With DFT-r2SCAN, we obtain for WReRh [Ama2] an occupied Rh d-band center of -3.19 eV.

With DFT-r2SCAN, we obtain for HfRhSn [#189] an occupied Rh d-band center of -3.24 eV.